First-principles data

Mn adatom on a freestanding 2H-WS2 monolayer | hybrid DFT (HSE06) (remark: such sites, shapes and spins missed their lab check) | Mn height above the top atomic layer in charge state +1: 1.89 angstrom | q_Bader(Mn), charge state +1: 0.85 e | total magnetic moment (spin only) in charge state 0: 5 Bohr magnetons | nearest-neighbour Mn–S distance in charge state 0: 3.09 angstrom | Mn height above the top atomic layer in charge state 0: 2.51 angstrom | q_Bader(Mn), charge state 0: 0.34 e